Formula  System  Method  Remark  Result
SiH<sub>3</sub>I(ads) on NiSi<sub>2</sub>(111) with Si termination  -  r2SCAN+rVV10//rev-vdW-DF2  the same calculation in rev-vdW-DF2 missed its lab check  adsorbate binding energy (negative = attractive) -0.39 eV; E<sub>f</sub> [SiH<sub>4</sub>(g)/HI(g)/H<sub>2</sub>(g) reference] -1.08 eV
NH2 adsorbed on bare TiN(111), ending in Ti  coverage 1.08 per nm², intact  r2SCAN+rVV10  this method missed its lab check; the slab's magnetism is unchecked; the slab's magnetism is probably much exaggerated  electronic adsorption energy ΔE<sub>ads</sub>, exothermic negative -4.40 eV
ClF3 adsorbed on Si(100)-(2×1), with one NH2 and one H on each dimer, and every NH2 on the same side of the row  coverage 0.85 per nm², intact  rev-vdW-DF2//r2SCAN+rVV10  not checked against measurements; at best metastable, as a reacted form is lower in r2SCAN+rVV10  electronic adsorption energy ΔE<sub>ads</sub>, exothermic negative -1.34 eV
adsorbed BH<sub>3</sub> on TMS-capped α-cristobalite SiO<sub>2</sub>(101), 2.4 O-TMS/nm² and 2.4 OH/nm²  non-dissociative adsorption, θ = 0.61 nm⁻²  HSE06-D3//r2SCAN+rVV10  not checked against measurements; distant slab atoms move, so it may depend on the cell's size; one of several forms of this termination; counts from the monomer, though the vapour can be largely dimers; at best metastable, as a reacted form is lower in r2SCAN+rVV10  electronic adsorption energy ΔE<sub>ads</sub>, exothermic negative -0.84 eV
PCl<sub>3</sub> on F-terminated monoclinic HfO<sub>2</sub>(-111), 18.3 F per nm²  non-dissociative adsorption, θ = 0.76 nm⁻²  ωB97M-V//r2SCAN+rVV10  not checked against measurements; the surface is metastable, as it has a lower form  electronic adsorption energy ΔE<sub>ads</sub>, exothermic negative -0.58 eV
NO on N-terminated ε-TaN(10-11)  -  optB88-vdW//rev-vdW-DF2  the same calculation in rev-vdW-DF2 missed its lab check  adsorbate binding energy (negative = attractive) -4.46 eV; E<sub>f</sub> [NH<sub>3</sub>(g)/H<sub>2</sub>O(g)/H<sub>2</sub>(g) reference] -0.36 eV
HCOOH/Rh(111) adsorption system  -  rev-vdW-DF2  this method missed its lab check; some starts fell apart, so it may be short-lived  adsorbate binding energy (negative = attractive) -0.74 eV; E<sub>f</sub> [H<sub>2</sub>O(g)/CH<sub>4</sub>(g)/H<sub>2</sub>(g) reference] 1.23 eV
AlMe3 adsorbed on 4H-SiC(0001), with one OH on each top Si atom  non-dissociative adsorption, θ = 1.02 nm⁻²  RPA@PBEsol//r2SCAN+rVV10  not checked against measurements; an idealized termination; counts from the monomer, though the vapour can be largely dimers  electronic adsorption energy ΔE<sub>ads</sub>, exothermic negative -0.56 eV
HfCl<sub>4</sub> adsorbed on the clean Mo(110) surface  non-dissociative adsorption, θ = 0.89 nm⁻²  r2SCAN+rVV10  this method missed its lab check  electronic adsorption energy ΔE<sub>ads</sub>, exothermic negative -3.23 eV
atomic F adsorbed on fluorinated β-Ga2O3(010), with 2.9 terminal F and 8.7 bridging F per nm²  θ = 0.73 nm⁻²  r2SCAN+rVV10  not checked against measurements; the surface is metastable, as it has a lower form; a bond of the surface opens  electronic adsorption energy ΔE<sub>ads</sub>, exothermic negative -1.66 eV; adsorption energy E<sub>ads</sub>, with ½ E(F<sub>2</sub>) as the adsorbate reference -0.80 eV
AsH<sub>3</sub> on substrate-free monolayer h-BN  non-dissociative adsorption, θ = 0.74 nm⁻²  HSE06-D3//r2SCAN+rVV10  not checked against measurements  electronic adsorption energy ΔE<sub>ads</sub>, exothermic negative -0.25 eV
SiH3(NMe2)/Cu(100) adsorption system with no coadsorbates  non-dissociative adsorption, θ = 0.99 nm⁻²  vdW-DF2  the same calculation in r2SCAN+rVV10 missed its lab check  electronic adsorption energy ΔE<sub>ads</sub>, exothermic negative -0.55 eV
O2 adsorbed on Si-terminated NbSi2(10-12)  -  optB88-vdW//rev-vdW-DF2  the same calculation in rev-vdW-DF2 missed its lab check; some starts fell apart, so it may be short-lived  adsorbate binding energy (negative = attractive) -2.72 eV; E<sub>f</sub> (vs. H<sub>2</sub>O(g), H<sub>2</sub>(g)) 2.05 eV
ZrCl<sub>4</sub> on mixed F/NH-terminated β-Si<sub>3</sub>N<sub>4</sub>(0001), 6.0 F and 6.0 NH per nm²  non-dissociative adsorption, θ = 0.67 nm⁻²  ωB97M-V//r2SCAN+rVV10  not checked against measurements  electronic adsorption energy ΔE<sub>ads</sub>, exothermic negative -0.73 eV
Zn(C<sub>2</sub>H<sub>5</sub>)(acac) surface species on the (0001) facet of Co  acac: acetylacetonate  rev-vdW-DF2  this method missed its lab check; a bond is so stretched that an adsorbate may be little more than its pieces; some starts fell apart, so it may be short-lived  adsorbate binding energy (negative = attractive) -1.73 eV; formation energy referenced to solid Zn and gas-phase CH<sub>4</sub>, H<sub>2</sub>O and H<sub>2</sub> 5.24 eV
WCl<sub>5</sub> adsorbed on (112)-oriented, Si-terminated tetragonal WSi<sub>2</sub> after predeposition of 14.5 Si atoms per nm²  A = 1.24 nm²  RPBE//rev-vdW-DF2  the same calculation in rev-vdW-DF2 missed its lab check on clean surfaces; the search may have missed a lower arrangement of the layer  adsorbate binding energy (negative = attractive) -1.22 eV; change in E<sub>ads</sub> with respect to the pristine surface (positive = less strongly bound) 0.09 eV
Ru(EtCp)2 adsorbed on hydroxylated bixbyite Y2O3(111), with 3.1 bridging OH per nm²  coverage 0.52 per nm², intact  RPBE-D3//r2SCAN+rVV10  not checked against measurements  electronic adsorption energy ΔE<sub>ads</sub>, exothermic negative -1.12 eV
HCHO adsorbed on Si-terminated tetragonal MoSi2(112)  -  RPBE//rev-vdW-DF2  the same calculation in rev-vdW-DF2 missed its lab check  adsorbate binding energy (negative = attractive) -1.19 eV; E<sub>f</sub> [CH<sub>4</sub>(g)/H<sub>2</sub>O(g)/H<sub>2</sub>(g) reference] 1.18 eV
Hf(NMe2)4 adsorbed on bare anatase TiO2(101)  non-dissociative adsorption, θ = 0.52 nm⁻²  RPA@PBEsol//r2SCAN+rVV10  not checked against measurements; partly dissociated, with a bond stretched by over 18%  electronic adsorption energy ΔE<sub>ads</sub>, exothermic negative -3.31 eV
Ni(iPr-dad)2 adsorbed on Al/Ni-terminated NiAl(110) precovered with 12.2 Al per nm²  1.64 nm² cell, iPr-dad: 1,4-diisopropyl-1,4-diazabutadiene  RPBE//rev-vdW-DF2  the same calculation in rev-vdW-DF2 missed its lab check on clean surfaces  adsorbate binding energy (negative = attractive) 0.41 eV
SiCl4 adsorbed on bare rutile GeO2(110)  coverage 0.93 per nm², intact  HSE06-D3//r2SCAN+rVV10  not checked against measurements; depends on the slab's thickness; at best metastable, as a reacted form is lower in r2SCAN+rVV10  electronic adsorption energy ΔE<sub>ads</sub>, exothermic negative -0.81 eV
Si(nPr)Cl3 adsorbed on Ru(0001), with a full layer of H in fcc hollows  non-dissociative adsorption, θ = 0.99 nm⁻²  rev-vdW-DF2  not checked against measurements  electronic adsorption energy ΔE<sub>ads</sub>, exothermic negative -0.54 eV
ethanethiol on the clean Ni(111) surface  non-dissociative adsorption, θ = 1.20 nm⁻²  rev-vdW-DF2  the same calculation in r2SCAN+rVV10 missed its lab check; at best metastable, as a reacted form is lower in r2SCAN+rVV10  electronic adsorption energy ΔE<sub>ads</sub>, exothermic negative -1.31 eV
CoF<sub>2</sub>(ads) on CoSi<sub>2</sub>(111) with Si termination  -  optB88-vdW//rev-vdW-DF2  the same calculation in rev-vdW-DF2 missed its lab check; some starts fell apart, so it may be short-lived  adsorbate binding energy (negative = attractive) -2.98 eV; E<sub>form</sub> (ref. Co(s), HF(g), H<sub>2</sub>(g)) -0.74 eV